Calculated properties

HSE06 on r2SCAN geometries run on amorphous indium-zinc oxide (1:2 In:Zn), Zn atom (bonded to 4 O; 3.21 Å from the defect) at interstitial H (charge -1; as H on metal; nearest metals Zn at 1.6 Å, Zn at 1.7 Å, Zn at 3.2 Å, Zn at 3.2 Å and Zn at 3.2 Å) (remark: such values missed their lab check; a learned potential made the glass; usually not the lowest form at this charge) finished: quadrupole coupling C_Q of ⁶⁷Zn = 18.1 MHz
hybrid DFT (HSE06) run on corundum (Al₂O₃), Mg_Al–N_O complex, charge -1, spin 1/2, about C1 symmetry, nucleus: O with 4 Al at 1.85 to 1.98 Å, 2.63 Å from the atom with the most spin finished: principal ¹⁷O hyperfine value (smallest in size) = -4.16 MHz, principal ¹⁷O hyperfine value (middle in size) = -4.18 MHz, principal ¹⁷O hyperfine value (largest in size) = -20.7 MHz, core-polarization part of the isotropic ¹⁷O hyperfine coupling = 4.20 MHz
harmonic transition-state theory on RPBE//rev-vdW-DF2 run on the reaction SiHCl3* → SiHCl2* + Cl* on Si-terminated NbSi2(10-12) precovered with 16.3 F per nm², 1.53 nm² cell (remark: the surface itself rearranges; the layer has a lower arrangement that the search missed; the barrier may be too high, as the path starts above the reactants' lowest state; the layer rearranges into a higher form than its reference, and a lower one may exist; may include a further rebuilding of the surface; the reactant is unbound in this method, so this means little) finished: log10 of the forward rate constant in s⁻¹ (200 °C) = -48.1, log10 of the forward rate constant in s⁻¹ (300 °C) = -37.7, log10 of the forward rate constant in s⁻¹ (400 °C) = -30.4
hybrid DFT (HSE06) run on GaN, point defect Ca_Ga, charge +1, spin 1, about Cs symmetry, nucleus: Ga with 4 N at 1.91 to 1.98 Å, 1.98 Å from the atom with the most spin, mean of 2 alike finished: quadrupole coupling eQVzz/h of ⁶⁹Ga = 25.0 MHz, field-gradient asymmetry η = 0.51, net spin on the atom (in its Voronoi cell) = -0.005 electrons, net s spin on the atom (in its PAW sphere) = -0.005 electrons, net p spin on the atom (in its PAW sphere) = -0.011 electrons, net d spin on the atom (in its PAW sphere) = 0.009 electrons
optB86b-vdW on r2SCAN geometries run on N₂TaTi in I4₁/amd, point defect Sn_N, an ordered alloy (remark: not checked against measurements) finished: solution energy (against bulk Sn and N2) = 10.73 eV
RPBE + harmonic transition-state theory on rescaled rev-vdW-DF2 geometries and vibrations run on inward diffusion of F at the Si-terminated Mo3Si(110) surface, the most weakly bound atom of an adsorbed layer of 10.3 F atoms/nm² (7 per cell), with the others left on the surface, from its most stable site up to 2.15 Å deep to that 2.15 to 4.3 Å deep (remark: not checked against measurements) finished: log10 of the rate constant in s⁻¹ (200 °C) = 13.0, log10 of the rate constant in s⁻¹ (300 °C) = 13.0, log10 of the rate constant in s⁻¹ (400 °C) = 13.0
HISS run on near-interface Ga dangling bond with three N back-bonds at SiO₂ on both polar faces of GaN, 0.7 Å into the GaN from interface 1, the Ga face, (0001), of GaN against SiO2, total charge 0, reaction: Ga• + HF → Ga-F + H (remark: one path at one site in one model; an end point may not be fully relaxed; may include a change elsewhere in the stack; not checked against measurements) finished: reaction energy from separated reactants to separated products = 0.48 eV
DFT (r2SCAN) run on NNb in P6̄m2, iridium diffusing by the vacancy mechanism, on N's site, paired with a vacancy of N (remark: this method missed its lab check) finished: activation energy of diffusion at a fixed vacancy concentration = 2.43 eV